[r2SCAN] Cr2MnO8 (P-3) (remark: doubtful: it includes the strain energy of another functional's geometry): ΔE_f = -1.73 eV/atom
[PBEsol] Fe6GeGa (P-6m2): magnetic moment per atom = 1.57 Bohr magnetons per atom